First-principles data

We ran r²SCAN+D3(BJ) on a sheet of Hf3SnSe6Te2 (Cm) (2 layers) and found that its electronic DOS in a window of about ±0.2 eV centered on the Fermi energy is 0.136 states/eV per atom.
We ran r²SCAN on the (100) surface of LaAg5Zn7 (C2) (13.7 Å film) and found that its electronic DOS in a window of about ±0.2 eV centered on the Fermi energy is 0.452 states/eV per atom.
When the NbSiSb(101) surface (No. 129) (film 13.3 angstroms in thickness) is calculated with GGA-PBEsol, the electronic DOS in a window of about ±0.2 eV centered on the Fermi energy is 0.587 states/eV per atom.
We ran rVV10 on an ultrathin sheet of ZrTaSn2Se8 (No. 10) (thickness 1 layer) and found that its electronic DOS in a window of about ±0.2 eV centered on the Fermi energy is 0.241 states/eV per atom.
We ran GGA-PBEsol on the LaScGa2(110) surface (No. 225) (film 10.0 angstroms in thickness) and found that its electronic DOS in a window of about ±0.2 eV centered on the Fermi energy is 0.851 states/eV per atom.
When PuCu2Si2 (No. 139) is calculated with PBEsol+SOC (remark: not the ground state), the electronic DOS in a window of about ±0.2 eV centered on the Fermi energy is 1.478 states/eV per atom, the largest single-site spin moment (m_max) is 4.488 Bohr magnetons and the maximum on-site orbital magnetic moment (absolute value) is 2.736 Bohr magnetons.
When Pd4As (P-421c) is calculated with GGA-PBEsol, the electronic DOS in a window of about ±0.2 eV centered on the Fermi energy is 0.579 states/eV per atom, the Hill shear modulus is 39.90 GPa, the Young's modulus (Voigt–Reuss–Hill average) is 111.4 GPa, the elastic stiffness coefficient c11 is 243.5 GPa, the elastic stiffness coefficient c12 is 146.1 GPa and the elastic stiffness coefficient c13 is 156.4 GPa.
We ran HSE on the (100) surface of La6AgGa (I4/mmm) (8.0 Å film) and found that its electronic DOS in a window of about ±0.2 eV centered on the Fermi energy is 0.859 states/eV per atom.
We ran optB88-vdW on Ca2Pt2Ge (No. 43) and found that its electronic DOS in a window of about ±0.2 eV centered on the Fermi energy is 0.407 states/eV per atom.
When the FeNi6(10-11) surface (No. 148) (film 8.2 angstroms in thickness) is calculated with r²SCAN+rVV10, the electronic DOS in a window of about ±0.2 eV centered on the Fermi energy is 1.058 states/eV per atom, the spin polarisation of the electronic states near the Fermi level is -68.11 % and the largest single-site spin moment (m_max) is 3.149 Bohr magnetons.
We ran HSE on a slab model of the (110) surface of Y3Au2Zn (thickness ≈ 13 Å) and found that its electronic DOS in a window of about ±0.2 eV centered on the Fermi energy is 0.567 states/eV per atom.
We ran r²SCAN+SOC on the Rh3Pt(0001) surface (No. 194) (film 6.6 angstroms in thickness) and found that its electronic DOS in a window of about ±0.2 eV centered on the Fermi energy is 1.814 states/eV per atom.
When the MgRuO4(001) surface (No. 13) (film 7.6 angstroms in thickness) is calculated with GGA-PBEsol, the electronic DOS in a window of about ±0.2 eV centered on the Fermi energy is 0.594 states/eV per atom.
We ran r²SCAN on the ordered MgZr0.5Ti0.5(110) surface (No. 99) (film 10.5 angstroms in thickness) and found that its electronic DOS in a window of about ±0.2 eV centered on the Fermi energy is 1.110 states/eV per atom.
We ran HSE on the (10-10) surface of SrAl (P63/mmc) (3.9 Å film) (remark: doubtful) and found that its electronic DOS in a window of about ±0.2 eV centered on the Fermi energy is 0.829 states/eV per atom.
We ran r²SCAN+D3(BJ) on the Sr2P(001) surface (No. 227) (film 9.3 angstroms in thickness) and found that its electronic DOS in a window of about ±0.2 eV centered on the Fermi energy is 0.559 states/eV per atom.
When an ultrathin sheet of Nb7S12 (No. 12) (thickness 1 layer) is calculated with rev-vdW-DF2, the electronic DOS in a window of about ±0.2 eV centered on the Fermi energy is 0.562 states/eV per atom.
When a (10-10) film of BaSr2Au6 (about 7 Å thick ({11-20} on the underlying hexagonal axes), with Pt for the outermost Au) is calculated with DFT-LDA, the electronic DOS in a window of about ±0.2 eV centered on the Fermi energy is 0.795 states/eV per atom.
When the epsilon-Fe3Ge(10-10) surface (film 8.8 angstroms in thickness) is calculated with GGA-PBEsol, the electronic DOS in a window of about ±0.2 eV centered on the Fermi energy is 0.837 states/eV per atom, the spin polarisation of the electronic states near the Fermi level is 10.80 % and the largest single-site spin moment (m_max) is 2.364 Bohr magnetons.
When a slab model of the (0001) surface of Fe2Co3 (approx. thickness: 8 Å, orientation: {111} (parent cubic basis), substitution: Mn for outermost Co) is calculated with DFT-LDA, the electronic DOS in a window of about ±0.2 eV centered on the Fermi energy is 1.159 states/eV per atom, the spin polarisation of the electronic states near the Fermi level is -15.52 % and the largest single-site spin moment (m_max) is 3.632 Bohr magnetons.
We ran r²SCAN+SOC on the (110) surface of Rh5Zn4Si (P4/mmm) (4.2 Å film) (remark: doubtful) and found that its electronic DOS in a window of about ±0.2 eV centered on the Fermi energy is 0.926 states/eV per atom.
When the MgPd2Ga(110) surface (No. 225) (film 6.5 angstroms in thickness) is calculated with GGA-PBEsol, the electronic DOS in a window of about ±0.2 eV centered on the Fermi energy is 0.407 states/eV per atom.
We ran r²SCAN+rVV10 on the CrRh5(10-10) surface (No. 189) (film 4.0 angstroms in thickness) and found that its electronic DOS in a window of about ±0.2 eV centered on the Fermi energy is 1.423 states/eV per atom, its spin polarisation of the electronic states near the Fermi level is 18.77 % and its largest single-site spin moment (m_max) is 2.848 Bohr magnetons.
When the Mg2Zr2Ti(110) surface (No. 139) (film 4.3 angstroms in thickness) is calculated with r²SCAN+D3(BJ)-ATM, the electronic DOS in a window of about ±0.2 eV centered on the Fermi energy is 1.167 states/eV per atom.